First-principles data

| Formula | Symmetry | System | Method | Result |
|---|---|---|---|---|
| (001) orthorhombic K2Ag2GeS4 surface | Fddd | d_slab = 15.5 Å | HSE06 | ionization potential (IP) 5.5 eV |
| VPd | P4/nmm | (001) surface, 11.9 Å film | PBEsol | surface energy 1.9 J/m^2 |